Computed values

r²SCAN predicts that rhombohedral Sr₂LaSbO₆ (space group R3̄, No. 148) has an elastic constant (C11) of 221 GPa, an elastic constant (C12) of 105 GPa, an elastic constant (C13) of 76.8 GPa, an elastic constant (C33) of 186 GPa, an elastic constant (C44) of 44.6 GPa and an elastic constant (C14) of -20.6 GPa.
r²SCAN gives monoclinic Co₃PdSb₈ (space group P2/m, No. 10) an elastic constant (C44) of 48.0 GPa, an elastic constant (C55) of 94.8 GPa, an elastic constant (C66) of 82.7 GPa, an elastic constant (C15) of -5.0 GPa, an elastic constant (C25) of -5.2 GPa and an elastic constant (C35) of 4.6 GPa.